Calculated properties

Ta3WS8 (space group Imm2, orthorhombic) by r2SCAN+rVV10 → free-carrier plasma frequency 1.44 eV, square root of the mean-square Fermi velocity 2.84 ×10⁵ m/s, product of resistivity and mean free path 71.3 ×10⁻¹⁶ Ω m², lowest Drude plasma frequency 0.17 eV, ħω_p (max) 1.95 eV, electrical resistivity times electron mean free path (ρ·λ) for transport along the best axis 38.5 ×10⁻¹⁶ Ω m²
CsAg2CeF8 (space group I422, tetragonal) by DFT (r2SCAN) → free-carrier plasma frequency 0.44 eV, square root of the mean-square Fermi velocity 0.37 ×10⁵ m/s, product of resistivity and mean free path 104 ×10⁻¹⁶ Ω m², lowest Drude plasma frequency 0.40 eV, ħω_p (max) 0.45 eV, electrical resistivity times electron mean free path (ρ·λ) for transport along the best axis 97.5 ×10⁻¹⁶ Ω m²
ZrFe5Si3 (space group P4/mmm) by DFT (r2SCAN) → free-carrier plasma frequency 2.95 eV, square root of the mean-square Fermi velocity 3.28 ×10⁵ m/s, product of resistivity and mean free path 19.9 ×10⁻¹⁶ Ω m², lowest Drude plasma frequency 2.30 eV, ħω_p (max) 3.22 eV, electrical resistivity times electron mean free path (ρ·λ) for transport along the best axis 16.8 ×10⁻¹⁶ Ω m²
Sr2Au4Ge3As (space group P-4m2, tetragonal) by DFT (r2SCAN) → free-carrier plasma frequency 4.27 eV, square root of the mean-square Fermi velocity 6.19 ×10⁵ m/s, product of resistivity and mean free path 18.3 ×10⁻¹⁶ Ω m², lowest Drude plasma frequency 3.08 eV, ħω_p (max) 4.75 eV, electrical resistivity times electron mean free path (ρ·λ) for transport along the best axis 14.9 ×10⁻¹⁶ Ω m²
MnNbS4 (space group P2/m) by r2SCAN+rVV10 → free-carrier plasma frequency 2.66 eV, square root of the mean-square Fermi velocity 3.96 ×10⁵ m/s, product of resistivity and mean free path 29.4 ×10⁻¹⁶ Ω m², lowest Drude plasma frequency 1.19 eV, ħω_p (max) 3.37 eV, electrical resistivity times electron mean free path (ρ·λ) for transport along the best axis 19.2 ×10⁻¹⁶ Ω m²
Y3BBi (space group Cmmm, orthorhombic) by r2SCAN+rVV10 → free-carrier plasma frequency 2.18 eV, square root of the mean-square Fermi velocity 3.34 ×10⁵ m/s, product of resistivity and mean free path 36.5 ×10⁻¹⁶ Ω m², lowest Drude plasma frequency 2.03 eV, ħω_p (max) 2.42 eV, electrical resistivity times electron mean free path (ρ·λ) for transport along the best axis 29.5 ×10⁻¹⁶ Ω m²
Zr2NbGe6 (space group C222, orthorhombic) by DFT (r2SCAN) → free-carrier plasma frequency 4.31 eV, square root of the mean-square Fermi velocity 6.59 ×10⁵ m/s, product of resistivity and mean free path 18.3 ×10⁻¹⁶ Ω m², lowest Drude plasma frequency 4.08 eV, ħω_p (max) 4.44 eV, electrical resistivity times electron mean free path (ρ·λ) for transport along the best axis 16.8 ×10⁻¹⁶ Ω m²
Sc5MgZn6 (space group Immm) by DFT (r2SCAN) → free-carrier plasma frequency 3.43 eV, square root of the mean-square Fermi velocity 3.69 ×10⁵ m/s, product of resistivity and mean free path 16.9 ×10⁻¹⁶ Ω m², lowest Drude plasma frequency 2.84 eV, ħω_p (max) 3.75 eV, electrical resistivity times electron mean free path (ρ·λ) for transport along the best axis 14.9 ×10⁻¹⁶ Ω m²
NdRh3B2 (space group P6/mmm) by DFT (r2SCAN) → free-carrier plasma frequency 4.81 eV, square root of the mean-square Fermi velocity 5.06 ×10⁵ m/s, product of resistivity and mean free path 11.9 ×10⁻¹⁶ Ω m², lowest Drude plasma frequency 3.18 eV, ħω_p (max) 7.00 eV, electrical resistivity times electron mean free path (ρ·λ) for transport along the best axis 5.91 ×10⁻¹⁶ Ω m²
CrNi5As (space group P4/mmm, tetragonal) by DFT (r2SCAN) → free-carrier plasma frequency 3.07 eV, square root of the mean-square Fermi velocity 2.05 ×10⁵ m/s, product of resistivity and mean free path 13.9 ×10⁻¹⁶ Ω m², lowest Drude plasma frequency 3.00 eV, ħω_p (max) 3.22 eV, electrical resistivity times electron mean free path (ρ·λ) for transport along the best axis 13.7 ×10⁻¹⁶ Ω m²
Gd2YMg3AuGa2 (space group Amm2) by DFT (r2SCAN) → free-carrier plasma frequency 2.50 eV, square root of the mean-square Fermi velocity 3.83 ×10⁵ m/s, product of resistivity and mean free path 35.6 ×10⁻¹⁶ Ω m², lowest Drude plasma frequency 1.48 eV, ħω_p (max) 3.68 eV, electrical resistivity times electron mean free path (ρ·λ) for transport along the best axis 17.6 ×10⁻¹⁶ Ω m²
Sc2Ni3Ru (space group P63/mmc, hexagonal) by DFT (r2SCAN) → free-carrier plasma frequency 3.19 eV, square root of the mean-square Fermi velocity 2.26 ×10⁵ m/s, product of resistivity and mean free path 12.4 ×10⁻¹⁶ Ω m², lowest Drude plasma frequency 2.83 eV, ħω_p (max) 3.35 eV, electrical resistivity times electron mean free path (ρ·λ) for transport along the best axis 11.2 ×10⁻¹⁶ Ω m²
WAlSi (space group I4mm) by DFT (r2SCAN) → free-carrier plasma frequency 3.84 eV, square root of the mean-square Fermi velocity 4.08 ×10⁵ m/s, product of resistivity and mean free path 14.4 ×10⁻¹⁶ Ω m², lowest Drude plasma frequency 3.03 eV, ħω_p (max) 4.18 eV, electrical resistivity times electron mean free path (ρ·λ) for transport along the best axis 12.2 ×10⁻¹⁶ Ω m²
FeB-type EuCu by DFT (r2SCAN) → free-carrier plasma frequency 3.01 eV, square root of the mean-square Fermi velocity 3.77 ×10⁵ m/s, product of resistivity and mean free path 22.2 ×10⁻¹⁶ Ω m², lowest Drude plasma frequency 2.65 eV, ħω_p (max) 3.57 eV, electrical resistivity times electron mean free path (ρ·λ) for transport along the best axis 15.8 ×10⁻¹⁶ Ω m²
Mg5InGa2 (space group Imm2) by DFT (r2SCAN) → free-carrier plasma frequency 7.04 eV, square root of the mean-square Fermi velocity 10.7 ×10⁵ m/s, product of resistivity and mean free path 10.9 ×10⁻¹⁶ Ω m², lowest Drude plasma frequency 5.58 eV, ħω_p (max) 7.95 eV, electrical resistivity times electron mean free path (ρ·λ) for transport along the best axis 8.89 ×10⁻¹⁶ Ω m²
Rb4PuO4 (space group C2/m, monoclinic) by r2SCAN+rVV10 → free-carrier plasma frequency 1.37 eV, square root of the mean-square Fermi velocity 4.65 ×10⁵ m/s, product of resistivity and mean free path 123 ×10⁻¹⁶ Ω m², lowest Drude plasma frequency 0.03 eV, ħω_p (max) 2.19 eV, electrical resistivity times electron mean free path (ρ·λ) for transport along the best axis 48.4 ×10⁻¹⁶ Ω m²
NdCu4Al8 (space group I4/mmm, tetragonal) by DFT (r2SCAN) → free-carrier plasma frequency 4.42 eV, square root of the mean-square Fermi velocity 6.89 ×10⁵ m/s, product of resistivity and mean free path 18.2 ×10⁻¹⁶ Ω m², lowest Drude plasma frequency 4.35 eV, ħω_p (max) 4.57 eV, electrical resistivity times electron mean free path (ρ·λ) for transport along the best axis 16.8 ×10⁻¹⁶ Ω m²
Ba3CuSn3 (space group C2/m, monoclinic) by DFT (r2SCAN) → free-carrier plasma frequency 1.64 eV, square root of the mean-square Fermi velocity 2.85 ×10⁵ m/s, product of resistivity and mean free path 57.3 ×10⁻¹⁶ Ω m², lowest Drude plasma frequency 0.76 eV, ħω_p (max) 2.41 eV, electrical resistivity times electron mean free path (ρ·λ) for transport along the best axis 30.8 ×10⁻¹⁶ Ω m²
Mg8Zn2In (space group C2/m, monoclinic) by DFT (r2SCAN) → free-carrier plasma frequency 5.59 eV, square root of the mean-square Fermi velocity 8.08 ×10⁵ m/s, product of resistivity and mean free path 13.8 ×10⁻¹⁶ Ω m², lowest Drude plasma frequency 5.35 eV, ħω_p (max) 6.00 eV, electrical resistivity times electron mean free path (ρ·λ) for transport along the best axis 12.3 ×10⁻¹⁶ Ω m²
Ca3Pd3Sn8 (space group C2/m, monoclinic) by DFT (r2SCAN) → free-carrier plasma frequency 3.10 eV, square root of the mean-square Fermi velocity 4.55 ×10⁵ m/s, product of resistivity and mean free path 25.3 ×10⁻¹⁶ Ω m², lowest Drude plasma frequency 2.56 eV, ħω_p (max) 3.80 eV, electrical resistivity times electron mean free path (ρ·λ) for transport along the best axis 18.6 ×10⁻¹⁶ Ω m²
Y5Mg3 (space group P4/mmm) by DFT (r2SCAN) → free-carrier plasma frequency 2.27 eV, square root of the mean-square Fermi velocity 2.66 ×10⁵ m/s, product of resistivity and mean free path 27.4 ×10⁻¹⁶ Ω m², lowest Drude plasma frequency 1.01 eV, ħω_p (max) 2.69 eV, electrical resistivity times electron mean free path (ρ·λ) for transport along the best axis 19.7 ×10⁻¹⁶ Ω m²
Ti5O2 (space group C2/c, monoclinic) by DFT (r2SCAN) → free-carrier plasma frequency 1.83 eV, square root of the mean-square Fermi velocity 2.11 ×10⁵ m/s, product of resistivity and mean free path 32.9 ×10⁻¹⁶ Ω m², lowest Drude plasma frequency 1.61 eV, ħω_p (max) 2.15 eV, electrical resistivity times electron mean free path (ρ·λ) for transport along the best axis 24.5 ×10⁻¹⁶ Ω m²
Lu5Ni2In4 (space group Pbam, orthorhombic) by DFT (r2SCAN) → free-carrier plasma frequency 3.23 eV, square root of the mean-square Fermi velocity 4.08 ×10⁵ m/s, product of resistivity and mean free path 21.1 ×10⁻¹⁶ Ω m², lowest Drude plasma frequency 1.89 eV, ħω_p (max) 4.51 eV, electrical resistivity times electron mean free path (ρ·λ) for transport along the best axis 12.3 ×10⁻¹⁶ Ω m²
CsTl2TeSe (space group P21/m, monoclinic) by r2SCAN+rVV10 → free-carrier plasma frequency 2.30 eV, square root of the mean-square Fermi velocity 7.09 ×10⁵ m/s, product of resistivity and mean free path 66.0 ×10⁻¹⁶ Ω m², lowest Drude plasma frequency 0.34 eV, ħω_p (max) 3.91 eV, electrical resistivity times electron mean free path (ρ·λ) for transport along the best axis 22.9 ×10⁻¹⁶ Ω m²